[DFT-PBEsol] Pca2₁ HfO₂ with 6.25% Ce on the cation sites, (111) thin film, in-plane biaxial strain 0%, one Hf₃₀Ce₂O₆₄ quasirandom supercell, homogeneous ferroelectric switching along the polar/spacer layer-exchange path (remark: not checked against measurements; another path to the same state is lower): switching barrier = 79.7 meV per formula unit
[HSE06 on r²SCAN+rVV10 geometries] Pca2₁ ZrO₂ with 6.25% Ge on the cation sites, film orientation (001), biaxial strain +1%, one Zr₃₀Ge₂O₆₄ SQS, switching path: uniform, via Pbcm, oxygen through the cation planes (remark: not checked against measurements): switching barrier = 215.6 meV per formula unit
[DFT (LDA)] Lu-doped wurtzite AlN with Lu on 33.3% of cation sites, (0001) thin film, in-plane biaxial strain +2%, one Al₃₂Lu₁₆N₄₈ quasirandom supercell, homogeneous ferroelectric switching along the path through the planar h-BN-like configuration (remark: not checked against measurements): switching barrier = 166.5 meV per formula unit, energy of the reversed state relative to the start, with the dopants left in place = 1.6 meV per formula unit, spontaneous polarization (half the charge switched along c) = 95.4 μC/cm²
[r²SCAN+rVV10] Pca2₁ ZrO₂ with 6.25% Ti on the cation sites, (111) thin film, in-plane biaxial strain +3%, one Zr₃₀Ti₂O₆₄ quasirandom supercell, homogeneous ferroelectric switching along the polar/spacer layer-exchange path (remark: not checked against measurements; the polar phase is strongly distorted; another path to the same state is lower): switching barrier = 43.8 meV per formula unit
[DFT (LDA)] polar o-phase (Pca21) Hf₀.₅Zr₀.₅O₂ containing uncompensated O vacancies at a site concentration of 1.56%, (001) film, -2% biaxial strain, one Hf₁₆Zr₁₆O₆₃ SQS, lowest-barrier unconstrained switching path found, 32 f.u. (remark: not checked against measurements; the path passes a structure below both polar states; a path that begins at a vacancy wasn't tried): switching barrier = 32.7 meV per formula unit
[r²SCAN+rVV10] vacancy-compensated Mg-doped Pca2₁ HfO₂, Mg on 3.12% of cation sites and vacancies on 1.56% of O sites, (001)-oriented film at 0% epitaxial strain, biaxial, one Hf₃₁MgO₆₃ special quasirandom structure, uniform switching through the t-phase (remark: not checked against measurements; the tetragonal structure is distorted): switching barrier = 70.6 meV per formula unit, energy of the reversed state relative to the start, with the dopants left in place = 9.4 meV per formula unit, spontaneous polarization (half the charge switched along c) = 50.2 μC/cm²
[DFT-r2SCAN] Pca2₁ Hf₀.₅Zr₀.₅O₂ with 6.25% Ce on the cation sites, (111)-oriented film at -2% epitaxial strain, biaxial, one Hf₁₅Zr₁₅Ce₂O₆₄ special quasirandom structure, uniform switching through the t-phase (remark: not checked against measurements): switching barrier = 47.7 meV per formula unit, energy of the reversed state relative to the start, with the dopants left in place = 9.3 meV per formula unit, spontaneous polarization (half the charge switched along c) = 53.4 μC/cm²
[DFT (LDA)] P6_3mc ZnO, stress-free, uniform polarization reversal through the layered hexagonal structure (remark: not checked against measurements): switching barrier = 124.4 meV per formula unit
[HSE06 on r²SCAN+rVV10 geometries] vacancy-compensated Mg-doped Pca2₁ ZrO₂, Mg on 3.12% of cation sites and vacancies on 1.56% of O sites, film orientation (111), biaxial strain -2%, one Zr₃₁MgO₆₃ SQS, switching path: uniform, via Pbcm, oxygen through the cation planes (remark: not checked against measurements): switching barrier = 141.7 meV per formula unit
[DFT-r2SCAN] noncentrosymmetric orthorhombic Pca2₁ polymorph of HfO₂, (111) film, -3% biaxial strain, homogeneous switching via the tetragonal phase (remark: not checked against measurements; the tetragonal structure is distorted): switching barrier = 40.6 meV per formula unit, spontaneous polarization (half the charge switched along c) = 57.7 μC/cm²
[HSE06 on r²SCAN+rVV10 geometries] wurtzite Al0.75Sc0.25N with Y on 16.7% of the cation sites, (0001) film at -1% biaxial strain, one quasi-random Al28Sc12Y8N48 cell, lowest unconstrained path found for polarization reversal in 48 formula units (remark: not checked against measurements): switching barrier = 46.6 meV per formula unit
[r²SCAN+rVV10] vacancy-compensated Yb-doped Pca2₁ ZrO₂, Yb on 12.5% of cation sites and vacancies on 3.12% of O sites, zero stress, single Zr₂₈Yb₄O₆₂ SQS, lowest-energy unconstrained switching path found, 32 f.u. reversed (remark: not checked against measurements): switching barrier = 4.2 meV per formula unit
[DFT (LDA)] HfO₂ in the polar orthorhombic (Pca2₁) phase with anion-site N (3.12%) and compensating vacancies on 1.56% of the O sites, homogeneous switching, Pca2_1 → Pbcm → Pca2_1 with O crossing the cation planes, stress-free Hf₃₂O₆₁N₂ cell (remark: not checked against measurements): switching barrier = 176.5 meV per formula unit, energy of the reversed state relative to the start, with the dopants left in place = 20.8 meV per formula unit, spontaneous polarization (half the charge switched along c) = 67.2 μC/cm²
[DFT-r2SCAN] Sc-doped wurtzite AlN with Sc on 16.7% of cation sites, (0001) thin film, in-plane biaxial strain +3%, one Al₄₀Sc₈N₄₈ quasirandom supercell, homogeneous ferroelectric switching along the path through the planar h-BN-like configuration (remark: not checked against measurements): switching barrier = 143.9 meV per formula unit, energy of the reversed state relative to the start, with the dopants left in place = 0.6 meV per formula unit
[HSE06 on r²SCAN+rVV10 geometries] vacancy-compensated Y-doped Pca2₁ Hf₀.₅Zr₀.₅O₂, Y on 6.25% of cation sites and vacancies on 1.56% of O sites, (111) thin film, in-plane biaxial strain -1%, one Hf₁₅Zr₁₅Y₂O₆₃ quasirandom supercell, homogeneous ferroelectric switching along the polar/spacer layer-exchange path (remark: not checked against measurements): switching barrier = 45.7 meV per formula unit
[DFT (LDA)] polar Pca2₁ phase of ZrO₂ with 12.5 cat.% Al and F on 6.25% of anion sites, zero stress, single Zr₂₈Al₄O₆₀F₄ SQS, lowest-energy unconstrained switching path found, 32 f.u. reversed (remark: not checked against measurements; the polar phase is strongly distorted; a more distorted form of the stress-free polar phase is lower): switching barrier = 29.6 meV per formula unit
[DFT-r2SCAN] (Mg, Hf)-codoped w-GaN with Mg on 12.5% and Hf on 12.5% of cation sites, zero stress, single Ga₃₆Mg₆Hf₆N₄₈ SQS, lowest-energy unconstrained switching path found, 48 f.u. reversed (remark: not checked against measurements): switching barrier = 84.7 meV per formula unit
[DFT-PBEsol] Er-doped wurtzite AlN with Er on 4.17% of cation sites, zero stress, single Al₄₆Er₂N₄₈ SQS, lowest-energy unconstrained switching path found, 48 f.u. reversed (remark: not checked against measurements): switching barrier = 83.0 meV per formula unit
[HSE06 on r²SCAN+rVV10 geometries] Pca2₁ Hf₀.₅Zr₀.₅O₂ with 6.25% Ge on the cation sites, film orientation (111), biaxial strain +1%, one Hf₁₅Zr₁₅Ge₂O₆₄ SQS, switching path: uniform, via Pbcm, oxygen through the cation planes (remark: not checked against measurements): switching barrier = 213.1 meV per formula unit
[DFT-PBEsol] vacancy-compensated Mg-doped Pca2₁ ZrO₂, Mg on 6.25% of cation sites and vacancies on 3.12% of O sites, zero external stress, single Zr₃₀Mg₂O₆₂ SQS cell, concerted ferroelectric switching via tetragonal geometry (remark: not checked against measurements): switching barrier = 12.1 meV per formula unit, energy of the reversed state relative to the start, with the dopants left in place = 0.4 meV per formula unit, spontaneous polarization (half the charge switched along c) = 45.0 μC/cm²
[r²SCAN+rVV10] (Ca, Ti)-codoped w-GaN with Ca on 16.7% and Ti on 16.7% of cation sites, unstressed, one Ga₃₂Ca₈Ti₈N₄₈ SQS, uniform polarity inversion across the flat-layer hexagonal state (remark: not checked against measurements): switching barrier = 270.3 meV per formula unit, energy of the reversed state relative to the start, with the dopants left in place = 0.4 meV per formula unit, spontaneous polarization (half the charge switched along c) = 120.6 μC/cm²
[HSE06 on r²SCAN+rVV10 geometries] Pca2₁ ZrO₂ with Gd on 12.5% and Nb on 12.5% of the cation sites, zero external stress, one special quasi-random Zr₂₄Gd₄Nb₄O₆₄ cell, domain-wall-free switching with interchange of the spacer and polar layers (remark: not checked against measurements): switching barrier = 14.2 meV per formula unit
[DFT (LDA)] Y-doped wurtzite Al₀.₈₃Sc₀.₁₇N with Y on 2.08% of cation sites, zero stress, single Al₃₉Sc₈YN₄₈ SQS, lowest-energy unconstrained switching path found, 48 f.u. reversed (remark: not checked against measurements): switching barrier = 75.8 meV per formula unit
[DFT (LDA)] Yb-doped wurtzite AlN with Yb on 8.33% of cation sites, zero stress, single Al₄₄Yb₄N₄₈ SQS, lowest-energy unconstrained switching path found, 48 f.u. reversed (remark: not checked against measurements): switching barrier = 77.5 meV per formula unit